Compound & System & Theory & Remark & Result \\
\hline
cubic GaAs & oxygen–sulfur defect pair (O$_{As}$–S$_{As}$), charge +1, spin 1/2, about Cs symmetry, nucleus: As with 4 Ga at 2.45 to 2.47 Å, 10.12 Å from the atom with the most spin & r2SCAN on HSE06 geometries & this charge is never the stable one; rough, as it's sensitive to the k-mesh & quadrupole coupling eQVzz/h of ⁷⁵As -9.36 MHz \\
wurtzite GaN & arsenic–manganese defect pair (As$_{N}$–Mn$_{Ga}$), charge +2, spin 1, about C3v symmetry, nucleus: As with 1 Mn at 2.23 Å and 3 Ga at 2.32 Å, part of the defect, 2.23 Å from the atom with the most spin & r2SCAN on HSE06 geometries & - & quadrupole coupling eQVzz/h of ⁷⁵As 128 MHz; net spin on the atom (in its Voronoi cell) -0.076 electrons \\